Computed values

We ran MACE-MPA-0 (machine-learned potential) on the (001) surface plane of Hf<sub>2</sub>ZrCN<sub>2</sub> (space group I4/mmm, No. 139) (20.8 Å film) and found that its γ<sub>surf</sub> is 1.38 J m⁻².
When FePtNi2 (space group Cmmm) is calculated with DFT-PBEsol, the DOS near E<sub>F</sub> (about ±0.4 eV) is 1.021 states/eV per atom, the spin polarization ratio near the Fermi energy is -52.72 % and the maximum local spin moment is 2.926 Bohr magnetons.
We ran DFT-PBEsol on RuCuAl4 (space group R-3m) and found that its volume is 16.3 Å3/atom.
We ran MACE-MPA-0 (machine-learned potential) on Hf<sub>3</sub>Mo<sub>2</sub>WC<sub>3</sub>N<sub>3</sub> (space group P31m, No. 157) and found that its volume is 11.3 Å3/atom.
We ran PET-MAD-S 1.6 (machine-learned potential) on substitutional Cd on the Al site (Cd<sub>Al</sub>) (next to 3 As and 1 P) in ordered AlP<sub>0.5</sub>As<sub>0.5</sub> (space group R3m, No. 160) (1 in 14) and found that its substitutional energy is 1.56 eV.
We ran DFT-r2SCAN on substitutional Ge on the Ga site (Ge<sub>Ga</sub>) (next to 4 N) in Ga<sub>2</sub>AlN<sub>2</sub>P (space group P3m1, No. 156) (25% Ge) and found that its DOS near E<sub>F</sub> (about ±0.4 eV) is 0.101 states/eV per atom.
When a (111) surface slab of aluminum (about 9 Å thick) is calculated with DFT-r2SCAN, the DOS near E<sub>F</sub> (about ±0.2 eV) is 0.435 states/eV per atom.
When CoPdGeSi (space group P4mm, No. 99) is calculated with DFT (LDA), the average band velocity magnitude at E<sub>F</sub> is 3.569 10⁵ m/s.
When a (110) film of Li (about 7 Å thick, with Ca for the outermost Li) is calculated with DFT-PBE, the DOS near E<sub>F</sub> (about ±0.2 eV) is 1.560 states/eV per atom.
We ran DFT-PBEsol on substitutional Cl on the O site (Cl<sub>O</sub>) (next to 1 Ta and 2 W) in TaWO<sub>4</sub> (space group Cmmm, No. 65) (6.25% Cl) and found that its avg. dopant–NN distance (3 neighbors) is 2.418 Å.
We ran DFT (LDA) on MoVS4 (space group Pmma) and found that its theoretical band-gap energy is 0.00 eV.
We ran DFT (LDA) on Zr3TiC4 (space group Pm-3m) and found that its DOS near E<sub>F</sub> (about ±0.4 eV) is 0.162 states/eV per atom.
We ran DFT-PBEsol on CoNiSi2 (space group Pmc21) and found that its volume is 11.6 Å3/atom.
When the (101) surface plane of φ-AgIn<sub>2</sub> (4.4 Å film) is calculated with DFT-PBE (remark: doubtful), the DOS near E<sub>F</sub> (about ±0.2 eV) is 0.561 states/eV per atom.
We ran PBEsol+D3(BJ) on the (010) surface plane of SnSi<sub>2</sub>CGe<sub>2</sub> (space group Imm2, No. 44) (5.8 Å film) (remark: doubtful: it includes the strain energy of another functional's geometry) and found that its γ<sub>surf</sub> is 1.28 J m⁻².
When ZnCd3As8 (space group C222) is calculated with PET-OMat-S (machine-learned potential), the volume is 25.5 Å3/atom.